Simulation summary

Within HSE06 hybrid DFT, the (100) surface of GaAl4P4As (Imm2) (7.8 Å film) is found to have a VBM depth below vacuum of 6.11 eV.

A sheet of Ga2TeSe (C2/m) (2 layers) was studied in rVV10, where its conduction-band effective mass equals 0.13 mₑ.

Within r2SCAN meta-GGA, a neutral interstitial Li atom (Li_i) in Cd7MgSe6Te2 (C2) (32-atom cell, chemical potentials of the pure elements) is found to have an E_form of -0.03 eV.

Ag2In3Bi (Fmm2) was studied in DFT (PBEsol), where its electronic DOS in a window of about ±0.2 eV centered on the Fermi energy equals 0.430 states/eV per atom.

Within vdW-DF2, C3GeSi7Sn (Cm) is found to have an electronic DOS in a window of about ±0.4 eV centered on the Fermi energy of 0.162 states/eV per atom.

Fe-site Zn (ZnFe) in barium iron indium oxide (Ba3Fe2InO9) (P-3m1) (on 1 of 4 sublattice sites) was studied in r2SCAN meta-GGA, where its maximum site-projected spin moment equals 2.791 μB.

The (101) surface of Hf3Ge2 (P4/mbm) (6.5 Å film) was studied in DFT (PBEsol), where its surface energy equals 2.34 J/m².

Within optB86b-vdW, a neutral vacancy on the Si sublattice (VSi) (next to 4 Ge) in C3Ge4Si3 (Cm) (30-atom cell, chemical potentials of the pure elements) (remark: doubtful: it includes the strain energy of another functional's geometry) is found to have an E_form of -1.02 eV.

Within DFT-LDA, a neutral Mg-on-Pd antisite in Mg5Pd (P4/mmm) (24-atom cell) is found to have an electronic DOS in a window of about ±0.4 eV centered on the Fermi energy of 0.401 states/eV per atom.

A neutral Sc vacancy (3-fold site) in Sc4SeS2 (R-3m) (28-atom cell) was studied in r²SCAN+SOC, where its electronic DOS in a window of about ±0.4 eV centered on the Fermi energy equals 0.624 states/eV per atom.

Within HISS, Se-site P (PSe) in CS2SeY4 (P2/m) (16.7% P doping) is found to have an electronic DOS in a window of about ±0.4 eV centered on the Fermi energy of 0.228 states/eV per atom.

Within optB88-vdW, a (110) slab of Sc-Rh-Ga compound Sc3RhGa2 (P4/mmm) (9.3 Å slab) (remark: doubtful: it includes the strain energy of another functional's geometry) is found to have a surface energy of 1.44 J/m².

the Sc-Fe-Al compound ScFeAl2 (P4/mmm) was studied in DFT (PBEsol) (remark: doubtful: it relaxed to a cell whose proportions differ from the given one's by over 8%), where its polycrystalline longitudinal elastic wave velocity vl equals 7.158 km/s, its polycrystalline transverse sound velocity equals 4.230 km/s and its elastic Debye temperature θD equals 566.6 K.

Within PET-OMat-S (machine-learned potential), a neutral vacancy on the Al sublattice (VAl) (next to 2 As and 2 P) in Al3As4In2P (I-4m2) (30-atom cell, chemical potentials of the pure elements) is found to have an E_form of 3.95 eV.

Within r²SCAN+SOC, Cu-site Zn (ZnCu) in Ni-Cu-Al compound NiCuAl2 (Fm-3m) (on 1 of 8 sublattice sites) is found to have an electronic DOS in a window of about ±0.4 eV centered on the Fermi energy of 0.218 states/eV per atom.

Within r2SCAN meta-GGA, a (10-11) slab of W-Ni compound W6Ni7 (R-3m) (4.0 Å slab) is found to have an average nearest-neighbor distance of 2.416 angstrom, a height difference between the highest and lowest nuclei in the film of 3.145 angstrom and a shortest interatomic contact of 2.333 angstrom.